Computed values

compound; symmetry; case; theory; remark; result; measured
Ba₂ClF₃; Pn3̄m; -; PBEsol; doubtful; hole mass (harmonic mean over directions) 2.309 m_e; -
wurtzite CdS; P63mc; at 3 GPa; r²SCAN; -; hole mass (harmonic mean over directions) 0.385 m_e; CdS (wurtzite, P63mc) at ambient pressure: hole mass 0.8 m_e
hexagonal La₂O₂S; -; -; PW91; -; hole mass (harmonic mean over directions) 1.593 m_e; -
w-BN; P6₃mc; -; revPBE; -; hole mass (harmonic mean over directions) 0.699 m_e; -
B1 MgSe; -; -; RPBE+D3+SOC; -; hole mass (harmonic mean over directions) 0.352 m_e; -
CsAu; Pm3̄m; under biaxial strain of -2.4% in the (110) plane; PBEsol; -; "hole mass (harmonic mean over directions) 0.120 m_e; shear modulus (Hill average) 8.78 GPa; Young's modulus (Hill average) 22.67 GPa; energy relative to the unstrained cell 4.765 meV/atom; mean in-plane stress, positive in tension -0.916 GPa"; -
CsAu₃Te₂; P3̄m1; -; MS2; -; hole mass (harmonic mean over directions) 0.876 m_e; -
w-AlN; -; -; PBEsol; -; "hole mass (harmonic mean over directions) 0.656 m_e; shear modulus (Hill average) 119.8 GPa; Young's modulus (Hill average) 300.1 GPa; elastic constant C11 381.3 GPa; elastic constant C12 137.7 GPa"; shear modulus 137 GPa (ceramic, 298 K), Young's modulus 310 GPa (hexagonal), C11 410 GPa, C12 149 GPa
LiI; Fm-3m; +0.75% biaxial strain in the (001) plane; PBEsol; doubtful; hole mass (harmonic mean over directions) 0.784 m_e; -
half-Heusler HfPtGe; -; +2.4% uniaxial deformation along [001], cell otherwise fixed; AM05; -; hole mass (harmonic mean over directions) 0.300 m_e; -
CaSiF₆; Fm3̄m; -; r²SCAN; doubtful; hole mass (harmonic mean over directions) 4.845 m_e; -
MgO; Fm3̄m; (111) in-plane biaxial strain of -3.6%, no out-of-plane cell relaxation; WC; -; "hole mass (harmonic mean over directions) 0.863 m_e; energy relative to the unstrained cell 34.03 meV/atom; mean in-plane stress, positive in tension -17.46 GPa"; -
fluorite CaF₂; -; (001) in-plane biaxial strain of -1.5%, no out-of-plane cell relaxation; TPSS; -; hole mass (harmonic mean over directions) 1.890 m_e; -
zinc-blende ZnSe; F-43m; at 1 GPa; PBEsol; -; hole mass (harmonic mean over directions) 0.224 m_e; ZnSe (zincblende, F-43m) at ambient pressure: hole mass 0.6 m_e (300 K)
cubic perovskite KMgH₃; -; -0.75% uniaxial strain parallel to [111]; PBE+D3(BJ); -; "hole mass (harmonic mean over directions) 0.685 m_e; energy relative to the unstrained cell 0.240 meV/atom; uniaxial stress, positive in tension -0.695 GPa"; -
AlBNAs; R3m; -; rev-vdW-DF2; -; "hole mass (harmonic mean over directions) 0.310 m_e; shear modulus (Hill average) 103.7 GPa; Young's modulus (Hill average) 252.2 GPa; elastic constant C11 331.5 GPa; elastic constant C12 67.60 GPa"; -
Li₂CN₂; I4/mmm; (001) in-plane biaxial strain of +3%, no out-of-plane cell relaxation; PBEsol; -; "hole mass (harmonic mean over directions) 1.162 m_e; energy relative to the unstrained cell 5.293 meV/atom; mean in-plane stress, positive in tension 2.507 GPa"; -
GaAl2N3; I4/mmm; -2.25% biaxial strain in the (100) plane, other dimensions held; PBE; doubtful; hole mass (harmonic mean over directions) 0.576 m_e; -
Al₃BN₄; Cm; -; PBE; -; hole mass (harmonic mean over directions) 0.803 m_e; -
half-Heusler TaFeSb; -; -; r²SCAN; -; hole mass (harmonic mean over directions) 0.922 m_e; -
Ruddlesden-Popper Ba₂SnO₄; I4/mmm; +1.6% uniaxial strain parallel to [001]; WC; doubtful; hole mass (harmonic mean over directions) 1.282 m_e; -
β-cristobalite-type GeO2; I-42d; -; LDA; doubtful; hole mass (harmonic mean over directions) 2.583 m_e; -
SnSi₃O₈; Immm; -; PBEsol; -; "hole mass (harmonic mean over directions) 1.311 m_e; shear modulus (Hill average) 149.4 GPa; Young's modulus (Hill average) 375.3 GPa; highest zone-centre vibration of the computed cell 911.7 cm⁻¹; Poisson's ratio (Hill average) 0.256; longitudinal speed of sound in a polycrystal 9.428 km/s"; -
antifluorite Na₂Te; -; pressurized to 2 GPa; PBE; -; hole mass (harmonic mean over directions) 0.634 m_e; -
2H-SnS₂; -; under biaxial strain of -1.5% in the (0001) plane; PBE+D3(BJ); -; "hole mass (harmonic mean over directions) 1.044 m_e; shear modulus (Hill average) 23.70 GPa; Young's modulus (Hill average) 59.12 GPa; elastic constant C11 139.4 GPa; elastic constant C12 37.70 GPa"; -
NaNCO; R3m; +2% biaxial strain in the (0001) plane, other dimensions held; GLLB-SC; -; hole mass (harmonic mean over directions) 2.978 m_e; -
LaYO₃; P3m1; pressurized to 1.5 GPa; PBEsol; doubtful; hole mass (harmonic mean over directions) 1.117 m_e; -
fluorite CdF₂; Fm3̄m; under biaxial strain of +2.4% in the (001) plane; MS2; doubtful; hole mass (harmonic mean over directions) 2.682 m_e; -
InAl2P3; P3m1; -; LAK; -; hole mass (harmonic mean over directions) 0.369 m_e; -
Na₃LiBr₄; Pm3̄m; -; PW91; -; hole mass (harmonic mean over directions) 0.964 m_e; -
B3 ZnO; -; +2.4% uniaxial strain parallel to [110]; PBE+D3(BJ); -; "hole mass (harmonic mean over directions) 0.329 m_e; energy relative to the unstrained cell 2.152 meV/atom; uniaxial stress, positive in tension 2.470 GPa"; unstrained ZnO (P63mc): hole mass 0.59 m_e (overall value)
BeCdSSe; P3m1; -; GLLB-SC; -; hole mass (harmonic mean over directions) 0.467 m_e; -